Simulation summary

Q: What does HSE06 give for GaAl2B2P5 (R3m)?
A: The calculated direct gap Eg,dir is 1.739 eV and the median energy of optical transitions is 5.971 eV.